DFT results

The (11-20) surface of RuIrCo [P3m1] (5.3 Å film) was studied in LDA, where its average nearest-neighbor distance equals 2.394 Å, its vertical distance between the film's topmost and bottommost nuclei equals 3.679 Å and its smallest interatomic separation equals 2.345 Å.
Within PBEsol, the (110) surface of CoNiB [Fmmm] (3.6 Å film) is found to have an average nearest-neighbor distance of 1.937 Å, a vertical distance between the film's topmost and bottommost nuclei of 2.511 Å and a smallest interatomic separation of 1.852 Å.
Within PBEsol, a Zn₂CdSeTe₂(112̄0) slab [P3m1] (4.3 Å film) is found to have an average nearest-neighbor distance of 2.501 Å, a vertical distance between the film's topmost and bottommost nuclei of 3.010 Å and a smallest interatomic separation of 2.373 Å.
an YNd(112̄0) slab [R3̄m] (3.6 Å film) was studied in PBE (remark: not the ground state), where its average nearest-neighbor distance equals 3.556 Å, its vertical distance between the film's topmost and bottommost nuclei equals 2.043 Å and its smallest interatomic separation equals 3.488 Å.
Within LDA, a TiCs₂BrICl₄(100) slab [I4mm] (14.8 Å film) is found to have an average nearest-neighbor distance of 2.633 Å, a vertical distance between the film's topmost and bottommost nuclei of 14.24 Å and a smallest interatomic separation of 2.275 Å.
Within PBE+D3(BJ), a sheet of SnTaSe₄ [P2/m] (2 layers) is found to have an average nearest-neighbor distance of 2.609 Å, an out-of-plane distance between the outermost atoms of 9.104 Å and an average interlayer distance d of 5.942 Å.
The (100) surface of WRuO4 [Cmmm] (13.5 Å film) was studied in PBEsol, where its average nearest-neighbor distance equals 1.916 Å, its vertical distance between the film's topmost and bottommost nuclei equals 13.41 Å and its smallest interatomic separation equals 1.798 Å.
The (11-20) surface of Ti4C3N [R-3m] (7.6 Å film) was studied in PBEsol, where its average nearest-neighbor distance equals 2.061 Å, its vertical distance between the film's topmost and bottommost nuclei equals 6.088 Å and its smallest interatomic separation equals 1.996 Å.
an In₂O₃(0001) slab [P3₁21] (4.9 Å film) was studied in PBEsol, where its average nearest-neighbor distance equals 2.030 Å, its vertical distance between the film's topmost and bottommost nuclei equals 4.458 Å and its smallest interatomic separation equals 1.972 Å.
Within PBEsol, a BiLaOSe₂(100) slab [P4/nmm] (8.2 Å film) is found to have an average nearest-neighbor distance of 2.511 Å, a vertical distance between the film's topmost and bottommost nuclei of 6.598 Å and a smallest interatomic separation of 2.255 Å.
A sheet of FeCl₂ [R3̄m] (3 layers) was studied in rev-vdW-DF2, where its average nearest-neighbor distance equals 2.449 Å, its out-of-plane distance between the outermost atoms equals 14.62 Å and its average interlayer distance d equals 5.900 Å.
The (111) surface of NiSi2 [Fm-3m] (6.3 Å film) was studied in PBE, where its average nearest-neighbor distance equals 2.329 Å, its vertical distance between the film's topmost and bottommost nuclei equals 4.439 Å and its smallest interatomic separation equals 2.328 Å.
Within r²SCAN, a NiCoGeSi(010) slab [Pmc2₁] (5.8 Å film) is found to have an average nearest-neighbor distance of 2.239 Å, a vertical distance between the film's topmost and bottommost nuclei of 4.482 Å and a smallest interatomic separation of 2.204 Å.
a Ni₂LuB₂C(100) slab [I4/mmm] (5.1 Å film) was studied in r²SCAN, where its average nearest-neighbor distance equals 1.817 Å, its vertical distance between the film's topmost and bottommost nuclei equals 3.638 Å and its smallest interatomic separation equals 1.444 Å.
Within PBE+D3(BJ), a sheet of beta-Nb₃Br₈ (2 layers) is found to have an average nearest-neighbor distance of 2.621 Å, an out-of-plane distance between the outermost atoms of 10.48 Å and an average interlayer distance d of 6.458 Å.
Within PBEsol, an ilmenite TiMgO₃(0001) slab (13.9 Å film) is found to have an average nearest-neighbor distance of 1.893 Å, a vertical distance between the film's topmost and bottommost nuclei of 11.94 Å and a smallest interatomic separation of 1.840 Å.